Calculated properties

## Zr$_{2}$VRu$_{3}$Si$_{3}$ (space group Amm2, No. 38), uniaxial strain ε = -4.5% along [100]
DFT (PBEsol) results
mean density of states in a window of roughly ±0.2 eV centred on E$_{F}$: 0.803 states/eV per atom
spin polarisation of the electronic states near the Fermi level: 3.30 %
E(ε) − E(0): 14.43 meV per atom
axial stress under uniaxial loading (tensile positive): -6.385 GPa

## CrTeO6 (space group P4mm)
DFT (PBEsol) results
mean density of states in a window of roughly ±0.2 eV centred on E$_{F}$: 0.137 states/eV per atom